{"formula": "orthorhombic ordered Mg₀.₅Zn₀.₅O", "sg": "Cmmm", "case": "biaxial ε∥ = +1.5%, (001) plane", "xc": "r2SCAN meta-GGA", "distance from oxygen to the furthest atom in its first coordination sphere [angstrom]": 2.017, "(001) out-of-plane strain [%]": -1.422}
{"formula": "Pb2Cd2S3Te", "sg": "Pm", "xc": "HSE06 hybrid DFT", "formation energy [eV per atom]": -0.54}
{"formula": "tetragonal ZrTaGa", "sg": "P4/nmm", "xc": "r2SCAN+rVV10", "mean density of states in a window of roughly ±0.2 eV centred on EF [states/eV per atom]": 0.745}
{"formula": "trigonal CsKHgF₆", "sg": "P3m1", "xc": "mTASK", "calculated energy gap [eV]": 0.00}
{"formula": "hexagonal Mg₂LaHgP₃", "sg": "P6₃/mmc", "xc": "optPBE-vdW", "remark": "doubtful: differences from other cells or methods may come from unequal k-meshes, smearings or other settings", "minimum optical phonon frequency ω_min at the Γ point (imaginary modes negative) [cm⁻¹]": 19.33}
{"formula": "Sr2NiAuN", "sg": "P4/mmm", "xc": "PET-OMat-S (machine-learned potential)", "stiffness matrix element C44 [GPa]": 19.95, "Voigt-Reuss-Hill Poisson ratio ν_VRH": 0.301, "polycrystalline longitudinal elastic wave velocity vl [km/s]": 3.891, "S-wave velocity of the polycrystalline material [km/s]": 2.075, "θD^el [K]": 248.8}
{"formula": "cubic KNa₂P", "sg": "Fm3̄m", "xc": "r2SCAN meta-GGA", "mean atomic volume [Å³/atom]": 23.1}
{"formula": "L12 ScIr₃", "sg": "Pm3̄m", "xc": "SCAN+rVV10", "mean density of states in a window of roughly ±0.2 eV centred on EF [states/eV per atom]": 1.001, "average vF [10⁵ m/s]": 4.212}
{"formula": "Mg2Mn2SiGe", "sg": "Imma", "xc": "SevenNet-0 (machine-learned potential)", "remark": "not the ground state", "mean atomic volume [Å³/atom]": 15.6}
{"formula": "tetragonal MgZr₂Al", "sg": "P4/mmm", "xc": "optPBE-vdW", "minimum optical phonon frequency ω_min at the Γ point (imaginary modes negative) [cm⁻¹]": 153.4}
{"formula": "orthorhombic YZn₂GaAl", "sg": "Imm2", "xc": "WC", "mean density of states in a window of roughly ±0.2 eV centred on EF [states/eV per atom]": 0.200}
{"formula": "rhombohedral ordered PbGeS₀.₅Te₁.₅", "sg": "R3m", "case": "+3.6% (0001) biaxial strain, out-of-plane dimension fixed", "xc": "DFT-LDA", "strain energy [meV atom⁻¹]": 24.02, "average of the two in-plane principal stresses (tension taken as positive) [GPa]": 3.648}